Simulation summary

[MACE-MPA-0 (machine-learned potential)] GdAgS2 in R3m, -2.4% biaxial strain in the (0001) plane: E(ε) − E(0) = 8.558 meV atom⁻¹, average of the two in-plane principal stresses (tension taken as positive) = -2.215 GPa
[DFT (PBEsol)] Al2InN3 in P3m1, -4.5% (0001) biaxial strain, out-of-plane dimension fixed: E(ε) − E(0) = 70.42 meV atom⁻¹, average of the two in-plane principal stresses (tension taken as positive) = -22.58 GPa
[r2SCAN meta-GGA] Ag3Ge2Zn3 in Pmm2, +2.4% (001) biaxial strain, out-of-plane dimension fixed (remark: doubtful): E(ε) − E(0) = 10.13 meV atom⁻¹
[PET-OMAD-S+D3(BJ) (machine-learned potential)] 6H-CdI2 in P-3m1, under biaxial strain of -3% in the (0001) plane: E(ε) − E(0) = 10.26 meV atom⁻¹, average of the two in-plane principal stresses (tension taken as positive) = -1.846 GPa
[DFT (PBEsol)] Y3Sc2AlN6 in Cm, +0.8% biaxial strain in the (100) plane: E(ε) − E(0) = 1.778 meV atom⁻¹, average of the two in-plane principal stresses (tension taken as positive) = 2.963 GPa
[GFN1-xTB (tight binding)] AlIn4P5 in R3m, -3% (0001) biaxial strain, out-of-plane dimension fixed: E(ε) − E(0) = 24.32 meV atom⁻¹, average of the two in-plane principal stresses (tension taken as positive) = -5.441 GPa
[DFT (PBE)] Ba2O6SnTi in Pmm2, +1.6% axial strain in the [001] direction: E(ε) − E(0) = 1.370 meV atom⁻¹, applied uniaxial stress (σ > 0 for tension) = 2.033 GPa
[MACE-MPA-0 (machine-learned potential)] GeNiPtSi in Pmn21, under biaxial strain of +0.75% in the (100) plane: E(ε) − E(0) = 0.649 meV atom⁻¹, average of the two in-plane principal stresses (tension taken as positive) = 0.953 GPa
[SevenNet-l3i5 (machine-learned potential)] Ni2In-type CoGeMn, +2.4% (0001) biaxial strain, out-of-plane dimension fixed: E(ε) − E(0) = 15.24 meV atom⁻¹, average of the two in-plane principal stresses (tension taken as positive) = 7.549 GPa
[r2SCAN meta-GGA] Cu2ZnSnS3Se in P1, +1.2% uniaxial strain along [010]: E(ε) − E(0) = 0.532 meV atom⁻¹, applied uniaxial stress (σ > 0 for tension) = 0.643 GPa
[DFT (PBE)] CaO6SrTi2 in Pmm2, under biaxial strain of -1.5% in the (001) plane: E(ε) − E(0) = 2.640 meV atom⁻¹, average of the two in-plane principal stresses (tension taken as positive) = -1.732 GPa
[DFT (PBE)] As2Ga3InSb2 in Cmm2, +2% (001) biaxial strain, out-of-plane dimension fixed: E(ε) − E(0) = 6.878 meV atom⁻¹, average of the two in-plane principal stresses (tension taken as positive) = 1.945 GPa
[rigid-ion Morse (force field)] orthorhombic perovskite BaO3Ti, +0.75% axial strain in the [001] direction (remark: doubtful): E(ε) − E(0) = 0.511 meV atom⁻¹, applied uniaxial stress (σ > 0 for tension) = 1.705 GPa
[PET-MAD-S 1.6 (machine-learned potential)] MoNbS4, freestanding sheet, uniaxial strain εyy = -0.75%, y in-plane and ⊥ shortest lattice vector: E(ε) − E(0) = 0.481 meV atom⁻¹, uniaxial stress (tension positive) = -0.663 N/m
[DFT (PBEsol)] wurtzite InP in P63mc, +3.6% axial strain in the [0001] direction: E(ε) − E(0) = 11.43 meV atom⁻¹, applied uniaxial stress (σ > 0 for tension) = 4.012 GPa
[PBE+D3(BJ)] Hf2Se6Zr in P-3m1, under biaxial strain of -1% in the (0001) plane: E(ε) − E(0) = 2.282 meV atom⁻¹, average of the two in-plane principal stresses (tension taken as positive) = -1.446 GPa
[PBE+D3(BJ)] Mo2S7SeW2 in Cm, under biaxial strain of +1% in the (100) plane: E(ε) − E(0) = 2.804 meV atom⁻¹, average of the two in-plane principal stresses (tension taken as positive) = 2.728 GPa
[Tersoff (force field)] GeSi in Cm, sheared by +1.5% between the [001] and [010] axes: E(ε) − E(0) = 0.623 meV atom⁻¹, shear stress σs = 0.624 GPa
[DFT (PBEsol)] rutile GeO2 in P42/mnm, +1.6% axial strain in the [100] direction: E(ε) − E(0) = 1.187 meV atom⁻¹, applied uniaxial stress (σ > 0 for tension) = 2.909 GPa
[DFT (PBEsol)] O2Si in I4/mmm, -1% axial strain in the [100] direction: E(ε) − E(0) = -0.050 meV atom⁻¹, applied uniaxial stress (σ > 0 for tension) = 0.056 GPa
[PET-OMat-S (machine-learned potential)] N6NbTa5 in Cm, -3% uniaxial deformation along [010], cell otherwise fixed: E(ε) − E(0) = 21.79 meV atom⁻¹, applied uniaxial stress (σ > 0 for tension) = -20.54 GPa
[PET-MAD-S 1.6 (machine-learned potential)] LiNbO3-type GeO3Zn in R3c, under biaxial strain of +2% in the (0001) plane: E(ε) − E(0) = 11.55 meV atom⁻¹, average of the two in-plane principal stresses (tension taken as positive) = 9.483 GPa
[SevenNet-0+D3(BJ) (machine-learned potential)] Sb4OSe4Te in Cm, -0.5% biaxial strain in the (100) plane: E(ε) − E(0) = 0.235 meV atom⁻¹, average of the two in-plane principal stresses (tension taken as positive) = -0.296 GPa
[PET-OMat-S (machine-learned potential)] monoclinic LiO2Y, under biaxial strain of -2.4% in the (001) plane: E(ε) − E(0) = 7.424 meV atom⁻¹, average of the two in-plane principal stresses (tension taken as positive) = -3.658 GPa
[Stillinger-Weber (force field)] Cd3S3Se2Zn2 in R3m, -1.5% axial strain in the [1-100] direction: E(ε) − E(0) = 1.707 meV atom⁻¹, applied uniaxial stress (σ > 0 for tension) = -1.504 GPa
[r²SCAN+rVV10] MgOS in R3m, +1.6% (0001) biaxial strain, out-of-plane dimension fixed: E(ε) − E(0) = 3.254 meV atom⁻¹, average of the two in-plane principal stresses (tension taken as positive) = 2.542 GPa
[MEAM (force field)] 2H-AlN, +2.4% axial strain in the [11-20] direction: E(ε) − E(0) = 2.248 meV atom⁻¹, applied uniaxial stress (σ > 0 for tension) = 2.275 GPa
[rigid-ion Morse (force field)] Mg2O3Zn in Immm, under biaxial strain of +3% in the (001) plane: E(ε) − E(0) = 17.51 meV atom⁻¹, average of the two in-plane principal stresses (tension taken as positive) = 9.577 GPa
[DFT (PBE)] GaIn4PSb4 in Cm, under biaxial strain of +1% in the (010) plane: E(ε) − E(0) = 1.446 meV atom⁻¹, average of the two in-plane principal stresses (tension taken as positive) = 0.850 GPa
[MACE-MPA-0 (machine-learned potential)] GeSi5W3 in Fmm2, -1% axial strain in the [001] direction: E(ε) − E(0) = 2.390 meV atom⁻¹, applied uniaxial stress (σ > 0 for tension) = -5.580 GPa
[MACE-MPA-0 (machine-learned potential)] willemite-II N4Si3, +3% axial strain in the [001] direction: E(ε) − E(0) = 6.794 meV atom⁻¹, applied uniaxial stress (σ > 0 for tension) = 7.589 GPa
[MACE-MPA-0 (machine-learned potential)] NiPd2PtSi4 in P4mm, under biaxial strain of -2.4% in the (001) plane: E(ε) − E(0) = 13.39 meV atom⁻¹, average of the two in-plane principal stresses (tension taken as positive) = -6.637 GPa